r2SCAN meta-GGA predicts that Mn substituting for Co at the coincidence interface of Si-terminated CoSi2(111) with N-terminated WC-type TaN(0001) (most stable site, one solute atom per 0.86 nm², matched at 7:12 surface cells, rotated by 10.9°, TaN strained by -2.2% and -2.2%) (remark: an idealized interface, with no sites tried inside the TaN; a lower structure may exist; the clean interface may be only metastable) has a nearest Si neighbor distance of the Mn solute of 2.27 Å, a nearest Co neighbor distance of the Mn solute of 2.68 Å, a q_Bader of the Mn solute of -0.02 e, a local magnetic moment of the Mn solute from Hirshfeld analysis of 0.24 Bohr magnetons and a Voronoi volume VV of solute Mn of 10.9 Å3.